We ran rev-vdW-DF2 on the reaction Zn(C2H5)(acac)* → Zn(acac)* + C2H5* on Cu(111) (acac: acetylacetonate) (remark: this method puts whole depositions too far uphill) and found that its reaction energy (each species adsorbed separately) is 0.07 eV.
We ran scalar-relativistic r²SCAN on a neutral Rh atom interacting with a neutral Pt atom in vacuum (interaction energy as a fraction of the bare internuclear repulsion, lowest state identified) (remark: not checked against measurements) and found that its screening function (0.4 Å apart) is 0.0625, its screening function (0.45 Å apart) is 0.0487, its screening function (0.5 Å apart) is 0.0385, its screening function (0.6 Å apart) is 0.0252, its screening function (0.7 Å apart) is 0.0169 and its screening function (0.8 Å apart) is 0.0112.
We ran PBEsol (partly with r²SCAN force constants) + T-matrix and Boltzmann transport on fluorine on the oxygen site in m-hafnia (orientation average for 1×10²⁰ defects per cm³ of charge +1 on 3-coordinated O sites, excluding phonon scattering by free carriers) (remark: the same calculation in r2SCAN missed its lab check on dopants that give free carriers; the host's anharmonic force constants fit less well than usual) and found that its lattice thermal conductivity at 300 K (with only the defect's mass change) is 13.1 W/(m K).
We ran HSE06 on ZrO₂:(Sc,Cl) in the polar Pca2₁ phase, 3.12% cation-site Sc and 1.56% anion-site Cl (zero stress, one Zr₃₁ScO₆₃Cl special quasirandom structure (SQS)) (remark: not checked against measurements) and found that its computed band gap (counting any defect levels) is 5.51 eV.
We ran RPBE + transition-state theory with a kT/h prefactor on an O vacancy near the interface of amorphous SiO2 on amorphous InGaZnO4 (model 2) (6.4 Å into the amorphous InGaZnO4 from interface 2, total charge 0, reaction: the O vacancy + H2 → 2 H on its cations) (remark: one path at one site in one model; not checked against measurements) and found that its log10 of the zero-point-corrected reverse rate per second (at 125 °C) is 0.7 and its log10 of the zero-point-corrected reverse rate per second (at 400 °C) is 5.9.
When monoclinic Hf₀.₅Zr₀.₅O₂, space group P21/c, doped with europium (18.8% of cation sites) and containing 4.69% compensating oxygen vacancies (zero stress, one Hf₁₃Zr₁₃Eu₆O₆₁ special quasirandom structure (SQS)) is calculated with r²SCAN+rVV10 (remark: not checked against measurements), the Hill bulk modulus is 180 GPa and the Hill shear modulus is 82 GPa.
We ran PBEsol on r²SCAN+rVV10 geometries on a wurtzite-phase Al₀.₆₇Sc₀.₃₃N(0001) layer between two platinum (111) contacts held at the same potential (8 cation planes thick, ordered alloy with zigzag chains of the rarer cation, fcc Pt strained to fit the film, abrupt single-domain model, with Al in place of all the outermost cations at its top interface, at the top electrode) (remark: the same calculation in r2SCAN+rVV10 missed its lab check; includes any change in the interface's bonding) and found that its change in the electron barrier on polarization switching (pointing away from the electrode minus toward it) is 0.05 eV.
We ran CCSD(T) with measured sublimation enthalpies and rev-vdW-DF2's formation energy of the solid on Ni(CO)₄(g) + Si₂H₆(g) → NiSi₂(s) + 4 CO(g) + 3 H₂(g) and found that its reaction enthalpy at 298 K is 0.07 eV.
When the reaction 4 RuAl(s) + Ru(acac)3(g) → 2 Al2O3(s) + 5 Ru(s) + 39/4 C(s) + 21/4 CH4(g) (acac: acetylacetonate) is calculated with RPBE//rev-vdW-DF2 (remark: this method missed its lab check, putting depositions too far uphill), the electronic reaction energy is -15.90 eV, the reaction free energy with each gas at 1 bar (200 °C) is -17.81 eV, the reaction free energy with each gas at 1 bar (300 °C) is -18.13 eV and the reaction free energy with each gas at 1 bar (400 °C) is -18.42 eV.
When the reaction N2(g) → N2* (addition to dangling bonds; one N atom bonds to each site) at two top atoms that surface each other across a trough (bare Si and bare C) on otherwise H-covered 4H-SiC(11-20) (1.07 nm² cell) is calculated with rev-vdW-DF2//r²SCAN+rVV10 (remark: not checked against measurements), the reaction energy (from the separated reactants to the product) is -0.57 eV.
When the reaction N-H* + SiMe(NMe2)3 → N-SiMe(NMe2)2* + HNMe2 (first ligand exchange) on beta-Si₃N₄ (0001) surface, 6.0 NH₂/nm² + 6.0 NH/nm² (surface cell area 1.50 nm²) is calculated with ωB97M-V//r²SCAN+rVV10 with a CCSD(T) cluster correction (remark: r2SCAN+rVV10 missed its lab check on barriers), the activation barrier (from the adsorbed state) is 2.08 eV, the transition-state energy (relative to the separated reactants) is 1.38 eV, the reverse barrier (from the adsorbed products) is 2.21 eV and the overall barrier (largest rise from any state to a later one, desorption included) is 2.08 eV.
When the reaction Ru(EtCp)(NC4H4) → C11H12NRu* + H* (by C-H scission; Ru(EtCp)(NC4H4) = (ethylcyclopentadienyl)(pyrrolyl)ruthenium) on bare (0001) face of ruthenium (1.01 nm² surface unit cell) is calculated with optB88-vdW//r²SCAN+rVV10 (remark: r2SCAN+rVV10 missed its lab check on barriers; crowded by its periodic images; the adsorbed molecule has a nearly broken bond), the activation barrier (from the adsorbed state) is 0.95 eV.
We ran LDA on vacancy-compensated Zn-doped Pca2₁ Hf₀.₅Zr₀.₅O₂, Zn on 9.38% of cation sites and vacancies on 4.69% of O sites (zero stress, one Zr₁₅Hf₁₄Zn₃O₆₁ special quasirandom structure (SQS)) (remark: not checked against measurements) and found that its Hill bulk modulus is 199 GPa and its Hill shear modulus is 82 GPa.
When an O atom (bonded to 2 In and 2 Zn; 3.98 Å from the defect) at interstitial H (charge -1; as H on metal; nearest metals In at 1.9 Å, In at 1.9 Å, In at 3.1 Å, Zn at 3.1 Å and Zn at 3.2 Å) in non-crystalline In-Zn oxide of metal composition In:Zn = 1:2 is calculated with r2SCAN (remark: not checked against measurements; a learned potential made the glass; usually not the lowest form at this charge; without the cell's charged background, about 0.2 eV higher per unit of positive charge; with the core hole its sign may differ), the initial-state O 1s binding-energy shift (relative to its element's mean in the defect-free film) is 0.34 eV and the initial-state O 1s binding-energy shift (relative to the same atom without the defect) is -0.01 eV.
We ran DD-PBE0 + transition-state theory with r²SCAN prefactors on O-vacancy defect in a-InGaZnO₄ cooled at 270 K ps⁻¹ (168-atom cell, configuration 5) (remark: a learned potential made the glass; not checked against measurements; corrected for the glass's own relaxation; a lower path may be missing) and found that its activation energy of the defect's diffusivity (charge +2, 100 to 400 °C) is 0.96 eV and its log10 of the diffusivity's Arrhenius prefactor in cm²/s (charge +2, 100 to 400 °C) is -2.7.
We ran RPBE//rev-vdW-DF2 on atomic O adsorbed on Rh(211) precovered with 1.7 hfac per nm² (1.78 nm² cell, hfac: hexafluoroacetylacetonate) (remark: the same calculation in rev-vdW-DF2 missed its lab check on clean surfaces; the search may have missed a lower arrangement of the layer; the clean surface's cell may differ in width) and found that its change in adsorption energy from the clean surface (positive if weaker) is 0.02 eV.